Calculated properties

formula & system & method & remark & result \\
\hline
hydroxylated m-ZrO$_2$($\bar{1}$11) with 4.5 bridging OH/nm² & bis(ethylcyclopentadienyl)ruthenium adsorbed on a full inhibitor layer of bis(dimethylamino)dimethylsilane (bound by SiMe2(NMe2)2 + H* → SiC4H12N* + C2H7N; 2.3 per nm²), lateral cell area: 1.33 nm² & r2SCAN+rVV10 & the reference layer relaxed to a lower form & smallest separation between an C atom of the molecule and an H atom of an inhibitor 2.60 angstrom; precursor Ru height above the top non-hydrogen atom of the undisturbed layer 3.6 angstrom; net Bader charge on the adsorbed molecule -0.01 e \\
bare W(110) & tricarbonyl(trimethylenemethane)ruthenium adsorbed on a full inhibitor layer of (dimethylamino)trimethylsilane (bound by SiMe3(NMe2) → SiC5H14N* + ½ H2; 2.0 per nm²), 1.48 nm² cell & r2SCAN+rVV10 & it binds more strongly between the inhibitors & smallest separation between an C atom of the molecule and an H atom of an inhibitor 2.61 angstrom; precursor Ru height above the top non-hydrogen atom of the undisturbed layer 1.8 angstrom; net Bader charge on the adsorbed molecule -0.03 e \\
pristine Cu(111) & tricarbonyl(trimethylenemethane)ruthenium adsorbed on a full inhibitor layer of benzenethiol (bound by PhSH → C6H5S* + ½ H2; 5.4 per nm²), less one molecule per cell,, lateral cell area: 1.48 nm² & r2SCAN+rVV10 & - & smallest separation between an C atom of the molecule and an H atom of an inhibitor 2.61 angstrom; precursor Ru height above the top non-hydrogen atom of the undisturbed layer 3.6 angstrom; net Bader charge on the adsorbed molecule -0.01 e \\
disordered RuO2 layer on Ru(0001), with 3.8 OH per nm² (a model of ruthenium's native oxide) & bis(ethylcyclopentadienyl)ruthenium adsorbed on a full inhibitor layer of (dimethylamino)trimethylsilane (bound by SiMe3(NMe2) + H* → SiC3H9* + C2H7N; 2.5 per nm²), 1.57 nm² cell & r2SCAN+rVV10 & one patch of a glass that a learned potential made & smallest separation between an C atom of the molecule and an H atom of an inhibitor 2.72 angstrom; precursor Ru height above the top non-hydrogen atom of the undisturbed layer 2.3 angstrom; net Bader charge on the adsorbed molecule 0.11 e \\
a-HfO$_2$ with a surface OH coverage of 6.7 per nm² & bis(cyclopentadienyl)dimethylhafnium adsorbed on a full inhibitor layer of bis(dimethylamino)dimethylsilane (bound by SiMe2(NMe2)2 + H* → SiC4H12N* + C2H7N; 1.7 per nm²), lateral cell area: 1.19 nm² & r2SCAN+rVV10 & one patch of a glass that a learned potential made & smallest separation between an C atom of the molecule and an H atom of an inhibitor 2.55 angstrom; precursor Hf height above the top non-hydrogen atom of the undisturbed layer 1.4 angstrom; net Bader charge on the adsorbed molecule 0.00 e \\
clean (100)-oriented TiN surface & bis(ethylcyclopentadienyl)ruthenium adsorbed on a full inhibitor layer of butyltrihydroxysilane (bound by Si(nBu)(OH)3 → SiC4H11O3* + ½ H2; 5.6 per nm²), lateral cell area: 1.78 nm² & r2SCAN+rVV10 & its electronic state is in doubt & smallest separation between an C atom of the molecule and an H atom of an inhibitor 2.74 angstrom; precursor Ru height above the top non-hydrogen atom of the undisturbed layer 3.6 angstrom; net Bader charge on the adsorbed molecule 0.01 e \\
pristine Ru(0001) & tricarbonyl(1,3-cyclohexadiene)ruthenium adsorbed on a full inhibitor layer of acetic acid (bound by AcOH → C2H3O2* + ½ H2; 7.6 per nm²), less one molecule per cell,, lateral cell area: 1.57 nm² & r2SCAN+rVV10 & - & smallest separation between an C atom of the molecule and an H atom of an inhibitor 2.52 angstrom; precursor Ru height above the top non-hydrogen atom of the undisturbed layer 2.6 angstrom; net Bader charge on the adsorbed molecule -0.01 e \\